Simulation summary

[optB88-vdW] Rh8CoNi in P2/m, #10 (remark: doubtful: it includes the strain energy of another functional's geometry): E_mix (ref. Rh4Co and Rh4Ni, both R-3m) = 0.616 meV atom⁻¹